Calculated properties

the gas-phase ligand exchange RhHF5 + AlH3 → RhH2F4 + AlH2F; PW6B95-D3(BJ)//ωB97X-D3(BJ) (remark: not checked against measurements; a species has a lower, rearranged form; a species is a high-lying quartet, not what would really form); reaction enthalpy ΔH_r (298 K) -255.4 kJ/mol
nitrogen outdiffusion at silicon-terminated tetragonal WSi₂(112), the most weakly bound atom of an adsorbed layer of 4.8 N atoms/nm² (4 per cell), with the others left on the surface, from its most stable site 2.15 to 4.3 Å deep to that up to 2.15 Å deep; rev-vdW-DF2 + harmonic transition-state theory (remark: not checked against measurements); log₁₀(k/s⁻¹) at 200 °C 6.4; log₁₀(k/s⁻¹) at 300 °C 7.6; log₁₀(k/s⁻¹) at 400 °C 8.4
Sn adatom on Mo(211); PBEsol (remark: the same calculation in r2SCAN+rVV10 missed its lab check on metal adatoms); E_ads (vs. isolated atom, negative = bound) -5.370 eV
amorphous InGaZnO₄ surface with 6.9 OH groups per nm², band of the bend of OH bonded to Ga and In (the lower in wavenumber of 2 such; one mode per cell) at the reacting site after the step O-H* + Si(OEt)4 → O-Si(OEt)3* + EtOH, 1.2 nm² cell; PBEsol (remark: not checked against measurements; one small patch, and a learned potential made the glass; the product may have lower forms; less sure, as it couples to atoms that were held); infrared intensity per cell for polarization perpendicular to the surface 16 km/mol
pristine β-Si₃N₄(101̄0), O atom (bonded to O, and to Si of the surface; one of 2 alike) of intact adsorbed O3, coverage 0.76 per nm²; r2SCAN+rVV10 (remark: a bond of the surface opens); oxygen–oxygen bond length 1.47 Å; length of the O-Si bond to the substrate 1.69 Å; Δz above the uppermost heavy atom of the adsorbate-free surface 2.1 Å
Al(CH₃)₂* + Ti(CH₃)Cl₃* -> Al(CH₃)₂Cl* + Ti(CH₃)Cl₂* on Al-terminated Al₃Ti (110); harmonic transition-state theory on optB88-vdW//rev-vdW-DF2 (remark: the same calculation in rev-vdW-DF2 missed its lab check on barriers; an adsorbate has partly split; further bonds break past the saddle); base-10 logarithm of the per-site reverse rate constant in s⁻¹ at 300 °C and unit coverages 11.4
monolayer MoS₂ capped with amorphous HfO₂, O atom (bonded to 4 Hf at 2.06 to 2.44 Å; 4.2 Å from the defect's centre; 4.0 Å into the amorphous HfO2 from the other interface) at an O vacancy (charge +2; 6.1 Å into the amorphous HfO2 from the interface) in a stack; PBEsol ΔSCF on HSE06+D3(BJ) geometries (remark: atoms' shifts narrowly missed their lab check; one small model of the interface; includes a wider rearrangement of the stack); O 1s BE shift (reference: mean peak position inside the amorphous HfO₂, defect absent) 0.61 eV; O 1s binding energy shift due to initial-state effects, relative to the line averaged over the interior of the amorphous HfO₂ before the defect is introduced 0.61 eV; core-hole relaxation contribution to the O 1s chemical shift vs. the defect-free a-HfO₂ interior average 0.00 eV
an As dangling bond (backed by two Ga) with Se in place of the As near the interface of Al2O3 on As-terminated GaAs(001), 0.7 Å into the GaAs from interface 1, the upper As-terminated (001) face of GaAs against Al2O3; HSE06 (remark: one site in one model; not checked against measurements); passivation reaction energy (negative if exothermic) exchanging atoms with trigonal Se and grey As (Fermi level at mid-gap of GaAs) -0.99 eV
polar o-Hf₀.₅Zr₀.₅O₂ co-doped on the cation sublattice with Ge (6.25%) and Ce (6.25%), stress-free, one quasi-random Hf14Zr14Ge2Ce2O64 cell, lowest unconstrained path found for polarization reversal in 32 formula units; r²SCAN (remark: not checked against measurements; the path passes a structure below both polar states; its saddle is one of uniform reversal); activation barrier for ferroelectric switching 5.7 meV per formula unit
Hf(NEtMe)4 adsorbed on hydroxylated bixbyite In2O3(111), with 3.4 bridging OH per nm², coverage 0.56 per nm², intact; r2SCAN+rVV10 (remark: at best metastable, as a reacted form is lower in r2SCAN+rVV10; a bond of the surface opens); shortest adsorbate–surface N–In distance 2.43 Å; shortest adsorbate–surface Hf–O distance 2.18 Å; shortest O-H···N hydrogen bond length, from surface H to acceptor N 1.80 Å; largest change in Hf-N bond length on adsorption 0.260 Å; largest change in C-N bond length on adsorption 0.030 Å; largest change in C-H bond length on adsorption -0.013 Å
BN [F4̄3m, cubic], Ni_B center, net spin 2 μB at charge -1 and 1 μB at charge -2; HISS + one-dimensional multiphonon theory with HSE06 coupling (remark: such values missed their lab check badly, and real capture can be far faster); direct non-radiative multiphonon capture cross-section for electrons at room temperature, defect initially in charge state -1 1.6e-18 cm²
hydroxyl-terminated wurtzite ZnO(0001) with bridging OH at a surface density of 5.6 nm⁻², surface O atom (bonded to H and Zn, and to Ga of the adsorbate; 0.6 Å above the adsorbate-free surface's top heavy atom) beside the adsorbed product of the step O-Ga(NMe2)2* + H2O → O-Ga(NMe2)(OH)* + HNMe2 (earlier: Ga(NMe2)3 monomer binds at O-H and loses NMe2 as HNMe2), coverage 0.92 per nm²; r2SCAN+rVV10 (remark: the slab has an unscreened polarization field; the product may have lower forms); O–H bond length 0.96 Å; O–Zn bond length 1.98 Å; substrate–adsorbate bond distance d(O–Ga) 1.92 Å
amorphous In-Ga mixed oxide with a molar In-to-Ga ratio of 1:5, O atom (bonded to 3 Ga; 2.95 Å from the defect) at an O vacancy with two H 4.2 and 7.2 Å away (charge +2; as one H on metal and a hydroxyl; the missing O was bonded to 3 Ga; the metals nearest to the vacant site are Ga at 1.9 Å, Ga at 2.2 Å, Ga at 2.3 Å, Ga at 3.0 Å and Ga at 3.0 Å); r²SCAN (remark: not checked against measurements; a learned potential made the glass; without the cell's charged background, about 0.2 eV higher per unit of positive charge; with the core hole its sign may differ); ΔE_B(O 1s, initial state) with respect to the pristine-film O average 0.16 eV; defect-induced initial-state shift in the O 1s binding energy of the same atom -0.20 eV
Nb [Im3̄m, cubic], substitutional Ga on the Nb site at the 1/2⟨111⟩ 71° mixed dislocation, Burgers vector 1/2⟨111⟩, line along ⟨111⟩, glide plane (110), one defect per 8.5 Å of line; PBEsol; distance between Ga and its closest neighboring atom in the bulk 2.82 Å; net charge on the gallium atom from Löwdin population analysis, in the bulk -0.81 e
bare (110)-oriented W, band of the symmetric W-O stretch of O bonded to C and two W (one mode per cell) at the reacting site after the step Ru(dmbd)(CO)3 → Ru(dmbd)(CO)2* + CO* (dmbd = 2,3-dimethylbutadiene), 1.1 nm² cell; rev-vdW-DF2 (remark: the product may have lower forms); d_avg of the bonds involved in the stretching mode 2.170 Å
amorphous In-Ga-Zn oxide (In:Ga:Zn = 3:1:2), O atom (neighbours Ga at 1.89 Å (which has 5 O), In at 2.14 Å (6 O), In at 2.21 Å (6 O), In at 2.37 Å (5 O)), defect-free, quenched sample 7, 1 eV broadening, energy scale calibrated to ZnO's measured peak; r2SCAN with half a core hole (remark: not checked against measurements; a learned potential made the glass); O K-edge XAS peak cross-section (1st of 2 peaks) 1.04 Mb; peak absorption cross section at the oxygen K edge (2nd peak out of 2) 1.02 Mb
gaseous Mn(EtCp)(OH)⁺, cation of: (ethylcyclopentadienyl)(hydroxo)manganese; ωB97M-V//ωB97X-D3(BJ); multiplicity of the electronic ground state 5
monoclinic ZrO₂, Co_Zr center, charge -2, spin 3/2, about C1 symmetry, nucleus: O with 2 Zr at 1.99 to 2.01 Å and 1 Co at 2.16 Å, 2.16 Å from the atom with the most spin; HSE06; principal component of A(¹⁷O) with the smallest absolute value -7.17 MHz; ¹⁷O A-tensor eigenvalue of intermediate magnitude -7.92 MHz; ¹⁷O principal hyperfine coupling constant (largest in magnitude) -15.3 MHz; core correction A_1c to the ¹⁷O Fermi-contact hyperfine coupling 1.64 MHz
clean RuO₂(110), ordered monolayer of the phosphonic acid C6H7O3P (R-PO(OH)2 → RPO3H* + H*, R = phenyl, H* on a surface anion), 2.55 molecules per nm², 1 per cell; optB88-vdW on rev-vdW-DF2 geometries (remark: not checked against measurements; r2SCAN+rVV10's magnetism here may be an artefact; without spin, though the layer may be magnetic); average reaction energy per adsorbate (uncoated surface and gas as reference, negative = favourable) -4.02 eV
wurtzite GaN [P6₃mc, hexagonal], Mg_Ga-v_Ga associate, net spin 0 μB at charge 0 and 1 μB at charge -1, in a metastable form at charge -1; HISS; mass-weighted lattice relaxation ΔQ between the 0 and -1 charge states 2.22 amu^½ Å; maximum atomic displacement between charge states 0 and -1 0.15 Å
otherwise H-covered Ge(001)-2×1, reaction SiCl3* + H* → SiCl2* + HCl(g) (elimination from an adsorbed fragment; the group's Cl leaves with the other site's H, and its Si atom bonds to that site) at the two atoms of one dimer (Ge-SiCl3 and Ge-H), 2.56 nm² cell; r2SCAN+rVV10; product-state bond length of the newly formed Si–Ge bond 2.35 Å
hafnium zirconium oxide HfZrO₄ [Pc, monoclinic], Si_Hf-Sr_Hf associate, polar orthorhombic phase, Hf and Zr in alternate (001) planes, charge -1, spin 1/2, about C1 symmetry, nucleus: Hf with 7 O at 2.07 to 2.21 Å, 2.14 Å from the atom with the most spin; r2SCAN on HSE06 geometries (remark: this charge is never the stable one; the isotropic part lacks core polarization); isotropic hyperfine coupling constant of ¹⁷⁷Hf -13.8 MHz; ¹⁷⁷Hf anisotropic hyperfine parameter b (A∥ = a + 2b) -0.47 MHz
tetragonal (P42/nmc) phase of HfO₂ doped with Y on 6.25% of cation sites, with 1.56% of the O sites vacant for charge compensation, clamped to the polar phase's (111) plane at +1% biaxial strain, in its own lowest orientation, one quasi-random Hf30Y2O63 cell; r2SCAN+rVV10 (remark: the tetragonal cell is distorted, and is tetragonal only on average); average bond length of O 2.140 Å
decomposition of adsorbed SiCl₄ to adsorbed SiCl₃ and adsorbed Cl on silicon-terminated NiSi₂(111) with 15.6 preadsorbed silicon atoms per square nanometer, 1.15 nm² cell; optB88-vdW//rev-vdW-DF2 (remark: the same calculation in rev-vdW-DF2 missed its lab check on clean surfaces' barriers); activation energy from the adsorbed reactant 0.58 eV; E_a,app (from the gas-phase reactant) 0.12 eV; ΔE_TS relative to the clean surface (gas-phase reference for both) 0.02 eV
amorphous HfO2 between W(110) electrodes with 6.2 more O per nm², W atom (bonded to 1 H at 1.85 Å, 2 O at 2.14 to 2.18 Å and 6 W at 2.70 to 3.29 Å; bonded to the added H; in the electrode's outer plane) at interstitial H (1.2 Å outside the electrode's outer plane) in a stack; PBEsol ΔSCF on r2SCAN geometries (remark: atoms' shifts narrowly missed their lab check; one small model of the interface; the stack has a lower, rebuilt form); W 4f7/2 core-electron binding energy (CEBE) from the Fermi level, with one-line calibration to experiment 31.54 eV; W 4f XPS chemical shift from the mean line of the electrode interior in the defect-free stack 0.41 eV; ΔE_init(W 4f) relative to the mean binding energy inside the electrode of the defect-free cell 0.49 eV; core-hole relaxation part of the W 4f chemical shift with respect to the average line inside the electrode in the pristine structure -0.08 eV
α-cristobalite SiO2(101) with 4.9 single silanols per nm², reaction O-Si(OEt)3* + H2O + H2O → O-Si(OH)(OEt)2* + EtOH + H2O (co-reactant's ligand exchange; following O-H* + Si(OEt)4 → O-Si(OEt)3* + EtOH; the grafted Si is bonded to one O of the surface), 1.63 nm² cell; rev-vdW-DF2//r2SCAN+rVV10 (remark: not checked against measurements); E_coads of both molecules before reaction, negative = bound -1.16 eV; E_rxn (separated products vs. separated reactants) 0.20 eV; reaction energy at the most stable site found, from separated reactants to separated products 0.13 eV; energy of the adsorbed products relative to the separated reactants, before desorption -0.33 eV; total desorption energy of the two gaseous products 0.54 eV
the reaction HCOOH* → CHOH* + O* on Ru(0001) precovered with 1.9 (MeCp) per nm², 1.59 nm² cell; r2SCAN+rVV10//rev-vdW-DF2 (remark: the same calculation in rev-vdW-DF2 missed its lab check on clean surfaces' barriers; any barrier to entering the layer is left out); E_a,app (from the gas-phase reactant) -0.27 eV
YAG (Y₃Al₅O₁₂) [Ia3̄d, cubic], Auᵢ center; r2SCAN with HSE06 band edges (remark: a lower state may be missing; an unsure finite-size correction; such peaks were too low in GaN); vertical emission energy for radiative electron capture by the +3 state 2.70 eV
H_i in a-Ga-Sn-O (Ga:Sn = 1:1); HSE06 (relaxed in HSE06) (remark: a learned potential made the glass; not checked against measurements; in r2SCAN it would probably ionise first at some sites); σ of the lowest single-hop E_m over sites (H transfer from metal to metal, charge -1) 0.62 eV
wurtzite AlN [P6₃mc, hexagonal], Zr_Al-v_Al associate, charge 0, spin 1, about Cs symmetry, nucleus: N with 3 Al at 1.87 to 1.89 Å, with the most spin, mean of 2 alike; r2SCAN on HSE06 geometries; quadrupolar coupling constant C_Q for nitrogen-14 5.40 MHz; spin-up minus spin-down electron count in the atom's Voronoi cell 0.814 electrons
reaction Al(CH3CH(CH2)CH3)3* → Al(CH3CH(CH2)CH3)2* + CH3CH(CH2)CH3* on Al/Sc-terminated Al3Sc(111) precovered with 2.0 acac per nm², 2.03 nm² cell, acac: acetylacetonate; rev-vdW-DF2 (remark: this method missed its lab check on clean surfaces' barriers; the layer rearranges into a higher form than its reference, and a lower one may exist); activation energy from the adsorbed reactant 0.39 eV; E_a,app (from the gas-phase reactant) -0.56 eV
amorphous Ga-Zn mixed oxide with a molar Ga-to-Zn ratio of 1:1, Zn atom (bonded to 4 O; 3.24 Å from the defect) at an O vacancy with one H 2.2 Å away (charge -1; as H on metal; the missing O was bonded to 1 Ga and 3 Zn; the metals nearest to the vacant site are Ga at 1.5 Å, Zn at 1.7 Å, Zn at 1.8 Å, Zn at 2.0 Å and Ga at 3.3 Å); LAK on r2SCAN geometries (remark: such values missed their lab check; a learned potential made the glass; metals trap two of the electrons); zinc-67 quadrupolar coupling C_Q -31.7 MHz